Simulation summary

Si(111), with one H on each top Si atom, then modified (H replaced by F: 0.9 per nm²), recoil ejection of F from the surface, kick along the outward normal to the F atom, which has 1 F-Si bond to the surface and is outermost, 1.15 nm² cell at 0 K, one trajectory after a recoil of 6.639 eV
functional: r²SCAN molecular dynamics
instantaneous Ek of F in the surface-normal direction at 6.88 fs: 5.00 eV
instantaneous Ek of F in the surface-normal direction at 15.17 fs: 3.19 eV
instantaneous Ek of F in the surface-normal direction at 24.17 fs: 2.06 eV
instantaneous Ek of F in the surface-normal direction at 36.17 fs: 1.37 eV
instantaneous Ek of F in the surface-normal direction at 51.17 fs: 1.04 eV